DFT results

With r²SCAN+rVV10, we obtain for the reaction GaCl3(g) → GaCl2* + Cl* (dissociative adsorption; GaCl2 goes to the As atom and Cl to the Ga atom) at two bonded surface atoms (bare Ga and bare As) on clean GaAs(111)A-(2×2) surface (1.66 nm² surface cell) a zero-point correction to the activation barrier (from the adsorbed state) of -0.01 eV, a zero-point correction to the transition-state energy (relative to the separated reactants) of 0.02 eV and a zero-point correction to the adsorption energy before reaction of 0.02 eV.
With HSE06 on r²SCAN geometries, we obtain for an O atom (bonded to 2 Ga and 1 Zn; 3.01 Å from the defect) at an O vacancy (charge +2; the missing O was bonded to 1 In, 1 Ga and 2 Zn; nearest metals In at 2.2 Å, Zn at 2.3 Å, Ga at 2.5 Å, Zn at 2.6 Å and In at 3.6 Å) in amorphous mixed oxide of indium, gallium and zinc in the atomic proportions 3:2:1 (remark: such values missed their lab check; a learned potential made the glass; includes a lasting rearrangement of the glass) a quadrupole coupling C_Q of ¹⁷O of 6.31 MHz.
Calculations on the reaction AlI* + H* → Al* + HI* on Al/Cu-terminated η2-CuAl(001) (axes b < c < a) with RPBE//rev-vdW-DF2 (remark: this method puts whole depositions too far uphill) yield a reaction energy (each species adsorbed separately) of 1.55 eV.
With BEEF-vdW on rescaled rev-vdW-DF2 geometries, we obtain for outward hopping of atomic phosphorus at Si-terminated tetragonal WSi2(112) (1.2 P atoms/nm², from the lowest-energy site at a depth of 2.15–4.3 Å to the lowest-energy site within 2.15 Å below the surface) (remark: not checked against measurements; metastable, as a structure with a displaced host atom lies over 1 eV lower; the saddle leads to a state with a displaced host atom; not the effective barrier, as the route passes a lower minimum that would trap the atom) an energy of the saddle point relative to the starting site (without zero-point energy) of -0.01 eV.
Calculations on the gas-phase reaction Hf(MeCp)2(CH3)2 + SiF(OH)(OSiH3)2 → Hf(OSiF(OSiH3)2)(MeCp)2(CH3) + CH4 (second reactant: a molecular model of a silanol beside a fluoride; surface modeled: silica) with ωB97M-V//ωB97X-D3(BJ) (remark: not checked against measurements) yield a reaction enthalpy at 298 K of -217.0 kJ/mol, a Gibbs energy of reaction at 100 °C and 1 bar of -188.4 kJ/mol, a Gibbs energy of reaction at 200 °C and 1 bar of -179.7 kJ/mol, a Gibbs energy of reaction at 300 °C and 1 bar of -170.7 kJ/mol and a Gibbs energy of reaction at 400 °C and 1 bar of -161.4 kJ/mol.
With r²SCAN+rVV10 with PBEsol's Born charges and ε∞, we obtain for perovskite BaZrO3 with 2 In for Zr and 1 O vacancy in 8 formula units (lowest arrangement found, stress-free, space group Pmm2, pseudocubic axes a ≤ b ≤ c, single domain at 0 K and fixed strain) (remark: not checked against measurements; the cell is polar, so this may be a frozen ferroelectric's response; its symmetry isn't settled) a permittivity between fields of ±1 MV/cm (along c) of 40.8, a polarization induced by 1 MV/cm (along c) of 3.52 μC/cm² and an energy density stored at 1 MV/cm (along c) of 1.75 J/cm³.
Calculations on H2* → 2 H* on aluminum/nickel-terminated NiAl(110) precovered with 7.5 iodine atoms per square nanometre (surface cell area 0.94 nm²) with rev-vdW-DF2 (remark: this method missed its lab check on clean surfaces' barriers; getting through the layer probably has a higher barrier) yield an activation barrier from the adsorbed reactant of 0.58 eV, a reverse activation barrier from the separately adsorbed products of 0.52 eV, an energy of the transition state relative to the gas-phase reactant of 0.52 eV and an energy of the transition state less that on the clean surface, both relative to the gas of 0.35 eV.
With HSE06-D3//r²SCAN+rVV10, we obtain for SiMe4 adsorbed on bare bixbyite Y2O3(111) (molecularly adsorbed at 0.52 per nm²) (remark: not checked against measurements) an adsorption energy (negative if bound) of -0.98 eV.